First-principles data

Within PBEsol on r2SCAN geometries, an extra K atom in porous organosilicate glass (SiCOH) with two methyl groups to three Si (mean over cells' lowest sites) (remark: not checked against measurements; the glass is a bond-switching model; charge or spin leaves the guest in some cells) is found to have a transition level above valence band (+1/0) of 4.92 eV.